diffusion of the B interstitial or interstitialcy in bulk diamond-cubic Si, charge 0 / DFT-r2SCAN (remark: not checked against measurements) / Em 0.27 eV
α-Ge, interstitial C diffusion, path: the lowest for long-range travel, charge 0 / DFT-HSE06 / migration energy 0.60 eV
diffusion of the Si self-interstitial along the metastable form of the coincidence interface of C54 TiSi2(001) with N-terminated wurtzite AlN(000-1), matched at 4:9 surface cells, rotated by 0.1°, AlN strained by 2.5% and 1.9%, with a the shortest axis and c the longest / DFT-PBEsol (remark: the same calculation in r2SCAN missed its lab check; an idealized interface; the defect's lowest form includes an antisite, and might come apart; the clean interface may be only metastable) / migration barrier along [110] 1.37 eV / in-plane diffusion barrier normal to [110] 1.37 eV / migration barrier along the easiest direction, referenced to bulk 1.27 eV / migration barrier in the easiest direction minus the bulk's, plus the segregation energy -1.14 eV
diffusion of the Si vacancy along the coincidence interface of Si-terminated NiSi2(111) with Si-terminated 3C-SiC(111), matched at 9:13 surface cells, rotated by 13.9°, SiC strained by 2.9% and 2.9% / RPBE (remark: the same calculation in r2SCAN missed its lab check; an idealized interface) / migration barrier along [-101] 1.10 eV / migration barrier along [1-21] 1.10 eV / migration barrier along the easiest direction, referenced to bulk -0.10 eV / migration barrier in the easiest direction minus the bulk's, plus the segregation energy -0.04 eV
orthorhombic MoN (space group Pnma), interstitial Ti diffusion, axes b < c < a / DFT-r2SCAN (remark: not checked against measurements; the perfect host can distort, which makes this less sure) / migration energy along [100] 1.75 eV / Em (3D) 2.09 eV / solution energy at the highest saddle point, relative to bulk Ti 7.27 eV
cubic NiAl (space group Pm-3m), vacancy on the Al sublattice / RPBE (remark: the same calculation in r2SCAN missed its lab check on diffusion in compounds; its lowest form is Ni vacancy plus Ni on Al's site) / migration energy 1.71 eV / Ea of diffusion including the defect formation energy, stoichiometric compound at 300 °C 2.85 eV / migration barrier relative to the lowest metastable state along the path 1.30 eV
cubic RuAl (space group Pm-3m), Pt diffusion via vacancies, substituting for Ru, as a complex with a vacant Ru site / DFT-r2SCAN (remark: not checked against measurements; activation energies built on it missed their lab check) / Em (3D) 2.32 eV / highest transition-state energy among the impurity hops, referenced to the ground-state impurity–vacancy complex 2.32 eV
orthorhombic Rh2Si (space group Pnma), substitutional Si on the Rh sublattice paired with a single Rh vacancy / DFT-PBEsol (remark: the same calculation in r2SCAN missed its lab check on diffusion in compounds) / migration barrier along c 1.28 eV / activation enthalpy for diffusion parallel to c, ΔHf + ΔHm, at stoichiometry and 300 °C 5.20 eV / migration energy along c, referenced to the lowest-energy metastable state on the migration path 1.27 eV
B1 MgO, interstitial Ga diffusion, path: the lowest for long-range travel, charge +3 / DFT-PBEsol (remark: not checked against measurements) / migration energy 0.71 eV
hexagonal MoC (space group P-6m2), Cu diffusion via vacancies, substituting for Mo, as a complex with a vacant Mo site / PBEsol on r2SCAN geometries (remark: not checked against measurements; activation energies built on it missed their lab check) / migration energy in the (001) plane 2.93 eV / upper limit on the migration energy for diffusion in all three dimensions 3.61 eV / highest transition-state energy among the impurity hops, referenced to the ground-state impurity–vacancy complex 1.65 eV
cubic TaC (space group Fm-3m), Ni diffusion via vacancies, substituting for C, as a complex with a vacant C site / optB86b-vdW on r2SCAN geometries (remark: not checked against measurements; activation energies built on it missed their lab check) / Em (3D) 2.76 eV / highest transition-state energy among the impurity hops, referenced to the ground-state impurity–vacancy complex 2.30 eV
diffusion of the Ni self-interstitial along the metastable form of the coincidence interface of NiAl(110) with N-terminated wurtzite AlN(000-1), matched at 8:11 surface cells, rotated by 12.4°, AlN strained by 3.7% and -2.7% / DFT-PBEsol (remark: the same calculation in r2SCAN missed its lab check; an idealized interface; the defect's lowest form includes an antisite, and might come apart; the clean interface may be only metastable) / migration barrier along [1-10] 1.02 eV
orthorhombic ZrSi2 (space group Cmcm), substitutional Zr on the Si sublattice paired with a single Si vacancy / DFT-r2SCAN (remark: this method missed its lab check on diffusion in compounds) / migration barrier along c 2.04 eV / activation enthalpy for diffusion parallel to c, ΔHf + ΔHm, at stoichiometry and 300 °C 6.43 eV
Ta (space group Im-3m), Mo migration by the vacancy mechanism, path: the lowest for long-range travel, on Ta's site, paired with a vacancy of Ta / DFT-r2SCAN / migration energy 1.38 eV
hexagonal TaN (space group P-6m2), interstitial Ru diffusion / RPBE on r2SCAN geometries (remark: not checked against measurements) / migration energy in the (001) plane 1.95 eV / upper limit on the migration energy for diffusion in all three dimensions 3.31 eV / solution energy at the highest saddle point, relative to bulk Ru 12.75 eV
HfZrO4 (space group Pc), S migration by the interstitial mechanism, an ordered alloy, path: the lowest for long-range travel along one line, charge +2 / DFT-HSE06 (remark: not checked against measurements) / migration energy 1.35 eV
rutile SnO2, interstitial Na diffusion, path: the lowest for long-range travel along one line, charge +1 / DFT-PBEsol (remark: not checked against measurements) / migration energy 0.23 eV / volume of migration, defined as +∂Em/∂p 1.1 Å3 / biaxial strain sensitivity of the activation energy for migration, (001) plane, tension positive -27 meV/% / dE_m/dε (uniaxial stress ∥ [100], tensile ε > 0) -5 meV/%
Si vacancy on CrB-structured CaSi(010) with Ca termination, without reconstruction, thermodynamically most stable termination / RPBE (remark: the same calculation in r2SCAN missed its lab check on pure metals' adatoms; uses lower magnetic states in which it wasn't relaxed) / migration barrier along [001] 1.83 eV / diffusion activation energy parallel to [001], including the defect formation energy, for the stoichiometric crystal at 300 °C 2.85 eV / migration barrier across [001] 2.83 eV / Arrhenius activation energy for diffusion (formation + migration) at right angles to [001], stoichiometric material at 300 °C 3.85 eV
cubic Rh (space group Fm-3m), interstitial H diffusion, path: the lowest for long-range travel / DFT-r2SCAN / migration energy 0.37 eV
Mo5Si3 (space group I4/mcm), interstitial Mo / RPBE (remark: the same calculation in r2SCAN missed its lab check on diffusion in compounds; its lowest form is Mo on Si's site plus Si interstitial) / migration barrier in the basal plane 1.18 eV / activation enthalpy of diffusion perpendicular to c, ΔHf + ΔHm, at stoichiometry and 300 °C 6.39 eV / saddle-point energy relative to the unreconstructed defect, in the basal plane 0.66 eV / migration barrier along c 1.34 eV / activation enthalpy for diffusion parallel to c, ΔHf + ΔHm, at stoichiometry and 300 °C 6.54 eV / migration energy along c, referenced to the lowest-energy metastable state on the migration path 0.81 eV
orthorhombic NiSi (space group Pnma), V_{Si}-mediated P_{Si} diffusion, path: the lowest for long-range travel / DFT-PBEsol (remark: not checked against measurements) / migration energy 1.60 eV
diffusion of the Al vacancy along the Σ5 (310)[001] symmetric tilt grain boundary in CsCl-type IrAl / DFT-r2SCAN (remark: not checked against measurements) / migration barrier along [001] 1.02 eV / migration barrier along [1-30] 3.42 eV / migration barrier along the easiest direction, referenced to bulk -1.49 eV / migration barrier in the easiest direction minus the bulk's, plus the segregation energy -1.03 eV
hexagonal WC (space group P-6m2), Mg diffusion via vacancies, substituting for W, as a complex with a vacant W site / optB86b-vdW on r2SCAN geometries (remark: not checked against measurements; activation energies built on it missed their lab check) / migration energy in the (001) plane 3.37 eV / upper limit on the migration energy for diffusion in all three dimensions 4.01 eV / highest transition-state energy among the impurity hops, referenced to the ground-state impurity–vacancy complex 1.18 eV
vacant Zr site on the (10-11) surface of P6/mmm-phase Zr4Al3 with mixed Al/Zr termination, surface atoms displaced to the lowest-energy structure found in the as-cut cell / RPBE (remark: the same calculation in r2SCAN missed its lab check on pure metals' adatoms; a lower path may exist; may include the magnetism of the slab's underside; uses lower magnetic states in which it wasn't relaxed) / migration barrier across [010] 1.93 eV / Arrhenius activation energy for diffusion (formation + migration) at right angles to [010], stoichiometric material at 300 °C 2.62 eV